Within DFT (r2SCAN), Zr-site Hf adjacent to Zr-site Mg in baddeleyite (ZrO2) (net charge 0 e) (remark: such values missed their lab check, which had only other elements) is found to have an initial-state ΔBE(Zr 3d) vs. defect-free crystal (single atom at r = 4.2 Å from defect center) of -0.21 eV, an initial-state ΔBE(Zr 3d) vs. defect-free crystal (single atom at r = 4.5 Å from defect center) of 0.06 eV and an initial-state ΔBE(Zr 3d) vs. defect-free crystal (single atom at r = 4.6 Å from defect center) of -0.08 eV.